Simulation summary

According to BEEF-vdW, Pt2S10Sn3 in P-3m1, No. 164 (remark: doubtful: it includes the strain energy of another functional's geometry) has a formation energy of -0.4 eV/atom.

At the DFT (r2SCAN) level, Hf2NSc in P6_3/mmc, No. 194 shows a formation energy of -1.0 eV/atom.

At the PET-OMat-S (machine-learned potential) level, AsGa4N2P in P3m1, No. 156 (ordered P3m1 structure with 30% unlike-atom pairs) shows a formation energy of -0.2 eV/atom.

At the DFT (PBEsol) level, Pb4PtSe2Te3 in I4mm, No. 107 shows a formation energy of -0.3 eV/atom.

According to mBEEF, SiGe3 in P-4m2 has a formation energy of 0.0 eV/atom.

According to DFT (r2SCAN), GeSi5Ta3 in C2, No. 5 has a formation energy of -0.4 eV/atom.

At the PET-OMat-S (machine-learned potential) level, Cd2MgTe3 in Cm, No. 8 (Cm ordering) shows a formation energy of -0.6 eV/atom.

According to DFT (PBEsol), AuRh in I4_1/amd, No. 141 has a formation energy of 0.2 eV/atom.

According to DFT (LDA), S6Sn3Te2Zr in P3m1, No. 156 (remark: doubtful: it includes the strain energy of another functional's geometry) has a formation energy of -0.7 eV/atom.

At the DFT (PBEsol) level, LaScPd2InGa in P21/m shows a formation energy of -0.8 eV/atom.

At the hybrid DFT (HSE06) level, Ag3Rh3Ru2 in Pmm2, No. 25 (remark: doubtful: it includes the strain energy of another functional's geometry) shows a formation energy of 0.3 eV/atom.

At the DFT (r2SCAN) level, CdHgMg4Te6 in P1, No. 1 shows a formation energy of -0.8 eV/atom.

According to DFT (PBEsol), CoPd2PtTe6 in R-3, No. 148 has a formation energy of -0.3 eV/atom.

At the hybrid DFT (HSE06) level, BaSiSb2O8 in C2/m shows a formation energy of -1.9 eV/atom.

At the optB88-vdW level, Cd4Pb2Se3Te3 in Cm, No. 8 (remark: doubtful: it includes the strain energy of another functional's geometry) shows a formation energy of -0.4 eV/atom.

According to vdW-DF3-opt1, AsITe in P3m1, No. 156 has a formation energy of -0.3 eV/atom.

According to MS-PBEl, C4Ge3Pb3 in R3m, No. 160 (remark: doubtful: it includes the strain energy of another functional's geometry) has a formation energy of 1.1 eV/atom.

At the hybrid DFT (HSE06) level, GeYZr in I4/mmm, No. 139 (remark: doubtful: it includes the strain energy of another functional's geometry) shows a formation energy of -0.8 eV/atom.

According to AM05, cubic antiperovskite Ca3GeO (remark: doubtful: it includes the strain energy of another functional's geometry) has a formation energy of -1.6 eV/atom.

According to PET-OMat-S (machine-learned potential), Mg2CuAlS4 in I-42m has a formation energy of -1.1 eV/atom.

According to DFT (r2SCAN), C2FeY2 in C2/m, No. 12 (FM ordering) (remark: doubtful: it includes the strain energy of another functional's geometry) has a formation energy of -0.4 eV/atom.

According to vdW-DF-C09, Hf2Mn3Ta in R-3m, No. 166 (remark: doubtful: it includes the strain energy of another functional's geometry) has a formation energy of -0.2 eV/atom.

According to DFT (r2SCAN), Al7Ca2CdIr2 in P2/m, No. 10 has a formation energy of -0.5 eV/atom.

At the DFT (PBEsol) level, Ag2AlGaSTe3 in P1, No. 1 shows a formation energy of -0.3 eV/atom.

At the WC level, InNi2Pd in I-4m2, No. 119 (remark: doubtful: it includes the strain energy of another functional's geometry) shows a formation energy of -0.2 eV/atom.

According to MS-PBEl, CuF6Gd in R-3m, No. 166 (remark: doubtful: it includes the strain energy of another functional's geometry) has a formation energy of -2.5 eV/atom.

At the SevenNet-l3i5 (machine-learned potential) level, FeMo4W5 in P4/mmm, No. 123 shows a formation energy of 0.0 eV/atom.

According to DFT (PBEsol), Ag2Se2SiTe2Zn in C2, No. 5 has a formation energy of -0.2 eV/atom.

According to DFT (r2SCAN), HfNNb in P4/nmm, No. 129 has a formation energy of -1.2 eV/atom.

At the DFT (PBEsol) level, CoIr2MoSi3Zr2 in Amm2, No. 38 shows a formation energy of -0.9 eV/atom.

According to PET-OMat-S (machine-learned potential), CoRuZr2 in R-3m, No. 166 (remark: not the ground state) has a formation energy of -0.5 eV/atom.

At the DFT (PBEsol) level, La4ZnNi3O10 in P-1 (remark: doubtful) shows a formation energy of -2.3 eV/atom.